{"formula": "Al(C2H5)I adsorbed on the Al-terminated (110) surface of γ-TiAl", "xc": "rev-vdW-DF2", "remark": "some starts fell apart, so it may be short-lived", "shortest bond from adsorbate Al to surface Ti [Å]": 2.65, "shortest bond from adsorbate Al to surface Al [Å]": 2.85, "shortest bond from adsorbate I to surface Al [Å]": 2.74, "Al-C bond length within the adsorbate [Å]": 2.00, "longest C-H bond length within the adsorbate [Å]": 1.11, "C-C bond length within the adsorbate [Å]": 1.53}
{"formula": "Al(N(CH3)2)I2 adsorbed on Al-terminated Al3Ti(110)", "xc": "rev-vdW-DF2", "shortest bond from adsorbate Al to surface Ti [Å]": 2.74, "shortest bond from adsorbate Al to surface Al [Å]": 2.80, "shortest bond from adsorbate N to surface Al [Å]": 2.02, "shortest bond from adsorbate I to surface Al [Å]": 2.78, "Al-N bond length within the adsorbate [Å]": 2.00, "C-N bond length within the adsorbate [Å]": 1.48}
{"formula": "AlEt3 adsorbed on bare Ti(0001)", "case": "molecular adsorbate, areal density 0.84 nm⁻²", "xc": "vdW-DF2", "remark": "at best metastable, as a reacted form is lower in r2SCAN+rVV10", "shortest bond from adsorbate Al to surface Ti [Å]": 2.79}